DFT results

## non-crystalline SiO2 with 4.1 surface OH groups per square nanometer, reaction O-[C6H15Si]* + MoCl5 → O-MoCl4* + [C6H15Si]Cl at a full inhibitor layer of (tert-butyl)(dimethylamino)dimethylsilane (bound by SiMe2(tBu)(NMe2) + H* → SiC6H15* + C2H7N; 2.1 per nm²), less one molecule per cell,, 1.45 nm² cell
HSE06-D3(BJ)//r²SCAN+rVV10 results
remark: not checked against measurements; one patch of a glass that a learned potential made; the slab has a lower form
apparent activation energy relative to the separated reactants: 1.09 eV
activation energy from the adsorbed state: 1.96 eV
reaction energy from the separated reactants to the adsorbed products: -0.60 eV
energy of the separated products relative to the separated reactants: 0.13 eV

## bare ruthenium(0001), reaction MoCl5 → MoCl5* (between the inhibitors) at a full inhibitor layer of acetylacetone (enol) (bound by Hacac → C5H7O2* + ½ H2; 2.5 per nm²), 1.57 nm² cell
rev-vdW-DF2//r²SCAN+rVV10 results
remark: not checked against measurements; the inhibitors move aside, over an unknown barrier; the top may be a constrained point on the way into the layer
apparent activation energy relative to the separated reactants: -0.82 eV

## bare tungsten(110), reaction Si(OH)(OtBu)3 → Si(OH)(OtBu)2* + OtBu* (Si(OH)(OtBu)3 = tris(tert-butoxy)(hydroxy)silane), 1.13 nm² cell
optB88-vdW//r²SCAN+rVV10 results
remark: r2SCAN+rVV10 missed its lab check on barriers; crowded by its periodic images
apparent activation energy relative to the separated reactants: -1.55 eV

## non-crystalline HfO2 with 6.7 surface OH groups per square nanometer, reaction O-H* + Hf(MeCp)2Me(OMe) → O-Hf(MeCp)2Me* + MeOH (Hf(MeCp)2Me(OMe) = methoxo(methyl)bis(methylcyclopentadienyl)hafnium) at a full inhibitor layer of butanethiol (bound by BuSH + OH* → C4H9S* + H2O; 3.3 per nm²), 1.19 nm² cell
optB88-vdW//r²SCAN+rVV10 results
remark: not checked against measurements; a surface atom is drawn up, over an unknown barrier; an unconfirmed saddle; one patch of a glass that a learned potential made
apparent activation energy relative to the separated reactants: 0.49 eV
activation energy from the adsorbed state: 1.81 eV
ΔE_TS = E_TS(with inhibitor) − E_TS(without inhibitor), best site on each surface: 1.26 eV